triclinic Ca5Ge3O11 (space group P-1, No. 2), vacancy on the oxygen sublattice, Wyckoff position 2i (0.29, 0.99, 0.1), at the chemical potential limit that most favours the defect | r2SCAN with HSE06 band edges (remark: further charges may be stable) | formation energy in the +2 charge state with the Fermi level at the valence band maximum -4.29 eV | formation energy in the +1 charge state with the Fermi level at the valence band maximum -1.04 eV | formation energy in the 0 charge state with the Fermi level at the valence band maximum 1.50 eV
Ba3Al2Ge4 (space group C2/m), Ge migration by the interstitial mechanism, path: the easiest | r2SCAN on a learned potential's paths | E_mig 0.50 eV
alpha-Al2O3 (space group R-3c, No. 167), vacancy–carbon defect pair (V_O–C_Al) | HSE06 (remark: C_Al–v_O(-2) can rearrange into a lower defect; C_Al–v_O(-4) can rearrange into a lower defect; C_Al–v_O(-4) may not be converged; C_Al–v_O can rearrange into a lower defect; the host may rearrange around C_Al–v_O(-4)) | E(2-/4-) - E_VBM 6.92 eV | E_CBM - E(2-/4-) 1.19 eV
cubic YSc3O6 (space group Ia-3, No. 206), vacancy on the scandium sublattice | HSE06 | E(2+/1+) - E_VBM 0.84 eV | E_CBM - E(2+/1+) 4.59 eV | E(1+/0) - E_VBM 1.03 eV | E_CBM - E(1+/0) 4.40 eV
GaN, interstitial phosphorus diffusion, 3+ charge state | HSE06 (remark: this method missed its lab check) | activation energy for migration in the (0 0 1) plane 1.24 eV
orthorhombic Si2N2O, vacancy-mediated carbon diffusion on the nitrogen sublattice, neutral charge state | HSE06 (remark: this method missed its lab check) | migration energy Em parallel to [0 0 1] 5.72 eV
tetragonal NiSi3P4 (space group I-42m, No. 121), (001) surface, NiSi-terminated, with 2 P beneath, from the bulk band edges | r2SCAN | VBM depth below vacuum 4.5 eV
C8HN4O2Rb (space group P21/c), (101) surface, ending in OH (out of C3OH) over CN (out of CN2), half a plane of Rb2C8O2N2, N (out of CN2), 3 C (out of C3OH) and N, from the bulk band edges | r2SCAN+rVV10 | VBM depth below vacuum 5.7 eV
quartz (SiO2) (space group P3221, No. 154), phosphorus–arsenic defect pair (P_Si–As_Si) | HSE06 (remark: the host may rearrange around As_Si–P_Si(0)) | E(2+/0) - E_VBM 2.81 eV | E_CBM - E(2+/0) 4.97 eV
dhcp La, Al as a dilute alloying solute | r2SCAN (remark: it replaces La) | dissolution energy from the elemental solute -0.69 eV | E_sol at the solubility limit 0.35 eV | solute relaxation volume -33.9 Å³ per solute atom
orthorhombic KNa2FeO3 (space group Pnma, No. 62), (001) surface, terminated by 2 Na, with O beneath | r2SCAN+U | energy of occupied surface states above the valence band maximum 0.29 eV | depth of empty surface states below the conduction band minimum 0.74 eV | scalar surface stress ½ Tr f (positive if tensile) -0.6 N/m
rhombohedral GdOF, (01-12) surface, OF-terminated, with Gd beneath | r2SCAN | surface energy γ 0.8 J/m²
rhombohedral Sr6BiAl(BO3)6 (space group R-3, No. 148), (10-11) surface, terminated by half a plane of AlO2, with O beneath | r2SCAN | displacement of surface aluminum atoms away from the middle of the slab -0.27 angstrom
monoclinic Al4SiO8 (space group C2/m, No. 12), phosphorus incorporated on the silicon sublattice | HSE06 (remark: further charges may be stable) | E(1+/1-) - E_VBM 4.90 eV | E_CBM - E(1+/1-) 1.73 eV
rhombohedral HgGa4Sb4Te (space group R3m, No. 160), gallium antisite on the mercury site, in the growth limit that most favours this defect | r2SCAN+rVV10 with HSE06 band edges | formation energy in the +1 charge state with the Fermi level at the valence band maximum -0.22 eV | formation energy in the 0 charge state with the Fermi level at the valence band maximum 0.35 eV | formation energy in the -1 charge state with the Fermi level at the valence band maximum 1.68 eV
orthorhombic YScS3 (space group Pnma, No. 62), (100) surface, terminated by 2 S, with Y beneath, from the bulk band edges | r2SCAN | VBM depth below vacuum 6.1 eV
A15 Ta3Sn, (211) surface, Ta-terminated, with TaSn beneath | r2SCAN | work function 4.0 eV
Cu2Cd0.333Mg0.667SiSe4 (space group Pmn21), random alloy | HSE06 | calculated electronic band gap Eg with SOC included 1.89 eV | calculated band gap bowing parameter 0.09 eV
ZnxMg1−xGeO3 (x = 0.875) (space group R-3, No. 148), randomly substituted solid solution | r2SCAN | average first-neighbour Zn–O interatomic distance 2.14 angstrom | average first-neighbour Mg–O interatomic distance 2.11 angstrom
rhombohedral In6WO12 (space group R-3, No. 148), nitrogen incorporated on the oxygen sublattice, 18f site at (0.02, 0.18, 0.88) | r2SCAN with HSE06 band edges | unpaired electron number in the q = +3 state 2 | unpaired electron number in the q = +2 state 1 | unpaired electron number in the q = +1 state 0.00 | unpaired electron number in the q = -1 state 0.00
HfP2 (space group Pnma), (210) surface, ending in Hf over 2 P | r2SCAN | work function 4.3 eV
LuNixRh1−xO3 (x = 0.75) (space group Pnma, No. 62), randomly substituted solid solution | r2SCAN+U | ΔEf -2.5 eV atom⁻¹
GaAlN2 (space group P3m1), N on Al's site, in the growth that favours it most | r2SCAN with HSE06 band edges | formation energy in the +2 charge state with the Fermi level at the valence band maximum 6.32 eV | formation energy in the +1 charge state with the Fermi level at the valence band maximum 7.17 eV | formation energy in the 0 charge state with the Fermi level at the valence band maximum 9.10 eV | formation energy in the -1 charge state with the Fermi level at the valence band maximum 11.56 eV | formation energy in the -2 charge state with the Fermi level at the valence band maximum 14.73 eV | formation energy in the -4 charge state with the Fermi level at the valence band maximum 23.54 eV
cuprite (Cu2O), zinc–chlorine defect pair (Zn_Cu–Cl_O) | r2SCAN (remark: the host may rearrange around Cl_O–Zn_Cu(-1); the host may rearrange around Cl_O–Zn_Cu(-2)) | E(1-/2-) - E_VBM 1.10 eV
Mg4ZnSe5 (space group R3m), (01-120) surface, ending in Mg4ZnSe5 over Mg4ZnSe5 | r2SCAN+rVV10 | averaged surface energy E_surf 0.61 J/m² | mean direction-averaged surface stress (tensile positive) 0.2 N/m
Sc2Mg2Ag (space group I4/mmm), (101) surface, ending in Mg over Ag and, on the other side, ending in Sc over Sc | r2SCAN | averaged surface energy E_surf 1.27 J/m² | mean direction-averaged surface stress (tensile positive) 1.2 N/m
monoclinic HfO2 (space group P21/c, No. 14), nitrogen–calcium defect pair (N_O–Ca_Hf) | r2SCAN | minimum energy found with respect to the nearest pair for charge -3 and defect–defect distance 3.84 Å -0.41 eV | minimum energy found with respect to the nearest pair for charge -3 and defect–defect distance 4.02 Å -0.38 eV | minimum energy found with respect to the nearest pair for charge -3 and defect–defect distance 4.24 Å -0.40 eV | minimum energy found with respect to the nearest pair for charge -3 and defect–defect distance 4.36 Å -0.43 eV | minimum energy found with respect to the nearest pair for charge -3 and defect–defect distance 4.45 Å -0.38 eV | minimum energy found with respect to the nearest pair for charge -3 and defect–defect distance 4.49 Å -0.24 eV
tetragonal Hf2ON2 (space group I4/mmm, No. 139), (112) surface, Hf-terminated, with ON2 beneath, from the bulk band edges | HSE06 | EA 0.1 eV
Ag2MgSiS4 (space group I-4), Al on Mg's site, in the growth that favours it most | r2SCAN with HSE06 band edges (remark: further charges may be stable) | E_form (EF at midgap) 0.64 eV
triclinic Ba2Zn2B6O13 (space group P-1, No. 2), (001) surface, O-terminated, with Zn beneath, from the bulk band edges | HSE06 | VBM depth below vacuum 7.8 eV
alpha-BeCl2 (space group Ibam), S on Cl's site | HSE06 | E(1+/0) - E_VBM 1.53 eV | E_CBM - E(1+/0) 6.32 eV | E(0/1-) - E_VBM 3.57 eV | E_CBM - E(0/1-) 4.28 eV
hexagonal Ti3Rh2In3 (space group P-62m, No. 189), W as a dilute alloying solute | r2SCAN (remark: it replaces Rh; with a chemical potential of -1.35 eV for the replaced atom) | dissolution energy from the elemental solute 1.09 eV